According to PBEsol+DMFT, MoIr [P-6m2] has a largest lasting moment of a d shell in the paramagnet of 0.110 μB, a largest instantaneous moment of a d shell of 1.768 μB and a mass enhancement of the quasiparticles of 1.070. At the PBEsol level, orthorhombic La₂In₂O₂Se₃S [Pmc2₁, #26] shows a volume of 20.8 Å³ per atom. According to PBEsol, PdAuZn [Cm] (-0.75% biaxial strain in the (001) plane) has a density of states within about 0.2 eV of the Fermi level of 0.220 states/eV per atom, an energy relative to the unstrained cell of 1.150 meV/atom and a mean in-plane stress, positive in tension of -1.696 GPa. According to MS0, HfNi2Si2 [Fmmm] has a calculated band gap of 0.00 eV. According to WC, MoAu2 [Fd-3m] has a volume of 17.5 Å³ per atom. At the PBEsol level, monoclinic K₃BrCl₂F₆ [C2/m, #12] (remark: doubtful) shows a hole mass (harmonic mean over directions) of 3.414 m_e. At the PBEsol+DMFT level, tetragonal LuTiAl₆ [P4/mmm, #123] shows a calculated band gap of 0.00 eV. According to PET-MAD-S 1.6 (machine-learned potential), orthorhombic ScHfZr₂ [Cmmm, #65] has a lowest optical phonon at the zone centre (negative if imaginary) of 68.77 cm⁻¹. At the SevenNet-l3i5 (machine-learned potential) level, In2Al2GaN4As [Imm2] (remark: without LO-TO splitting) shows a highest zone-center phonon of 589 cm⁻¹. At the HSE06 level, YScGa2N4 [P4mm] (on the lattice of YScIn2N4) shows a calculated smallest direct gap of 1.189 eV. At the LDA level, hexagonal MgPtP [P6̄m2, #187] shows a volume of 16.3 Å³ per atom. According to r2SCAN+rVV10, tetragonal ZrMoSi₆ [P4/mmm, #123] (lattice fixed to that of ZrMoAl₆) has a magnetic moment of 0.07 μB per atom. According to HSE06, trigonal Pt₃AuInSn [P3m1, #156] has a formation energy of -0.44 eV per atom. At the r2SCAN+SOC level, hexagonal YRh₃Al₂ [P6/mmm, #191] shows a volume of 16.7 Å³ per atom. At the HSE06 level, trigonal Al₂BPAs₂ [P3m1, #156] (-1% (0001) biaxial strain) shows a calculated band gap of 1.19 eV. At the PBEsol level, hexagonal MgAgBi [P6₃mc, #186] shows a lowest optical phonon at the zone centre (negative if imaginary) of 32.37 cm⁻¹. At the rVV10 level, Cd2Cl3Br [Pmm2] shows a bulk modulus of 24 GPa. According to optB88-vdW, Pd2In3 [P-3m1] (+2.4% uniaxial strain along [0001]) has a density of states within about 0.2 eV of the Fermi level of 0.325 states/eV per atom and a uniaxial stress, positive in tension of 2.334 GPa. At the PET-OMat-S (machine-learned potential) level, tetragonal LuCoIrGe₂ [I4̄m2, #119] (-0.75% (001) biaxial strain) (remark: without LO-TO splitting) shows a highest zone-center phonon of 299 cm⁻¹. At the rMS-RPBEl level, orthorhombic Ti₆CuRu₂Zn₃ [Cmmm, #65] shows a volume of 15.0 Å³ per atom. According to PBEsol, orthorhombic ordered LaCo₂As₀.₅P₁.₅ [Amm2, #38] has a density of states within about 0.2 eV of the Fermi level of 0.750 states/eV per atom, a spin polarisation near the Fermi level of 34.83 % and a largest spin moment on one atom of 0.459 μB. According to HSE06, tetragonal ScPt₅P [P4/mmm, #123] has a bulk modulus of 230 GPa. At the PBEsol level, MgPd2Ga [P4/mmm] shows a volume of 14.7 Å³ per atom. At the LDA level, hexagonal diamond elemental silicon (under uniaxial strain of +1% in the [0001] direction) shows a calculated smallest direct gap of 1.093 eV. Experimentally, unstrained Si (phase not stated) has a smallest direct gap of 3.4 eV (4.2 K, at the Γ point). At the r2SCAN level, Cd6HfO8 [Fm-3m] shows a calculated smallest direct gap of 0.738 eV. According to PBEsol, MgMo2O4 [Fd-3m] has a lowest optical phonon at the zone centre (negative if imaginary) of -487.8 cm⁻¹. At the PBEsol level, triclinic AgTeO [P1, #1] (-2% (001) biaxial strain) (remark: without LO-TO splitting) shows a highest zone-center phonon of 607 cm⁻¹. According to LDA, ZrGaAl2 [I4/mmm] has a density of states within about 0.2 eV of the Fermi level of 0.301 states/eV per atom, a mean Fermi velocity of 6.812 10⁵ m/s, a shear modulus (Hill average) of 87.32 GPa, a Young's modulus (Hill average) of 208.8 GPa, an elastic constant C11 of 204.0 GPa and an elastic constant C12 of 111.1 GPa. At the PBEsol level, cubic strontia [F4̄3m, #216] (lattice fixed to that of BaO) shows a static dielectric constant of 8.9. In experiments on unstrained SrO (phase not stated), the static permittivity is 13.3 (ceramic, at 1 MHz). At the optB88-vdW level, rhombohedral ordered Sn₀.₅Ge₁.₅O₃ [R3, #146] shows a lowest optical phonon at the zone centre (negative if imaginary) of 124.2 cm⁻¹. At the r2SCAN level, orthorhombic cobalt monosilicide [Pnma, #62] (under uniaxial strain of +1% in the [010] direction) shows a longest distance from Co to its first shell of neighbours of 2.353 Å. According to PBEsol, hexagonal ordered CaCuP₀.₅As₀.₅ [P6̄m2, #187] (under uniaxial strain of +1.6% in the [11̄00] direction) has a lowest optical phonon at the zone centre (negative if imaginary) of 90.25 cm⁻¹.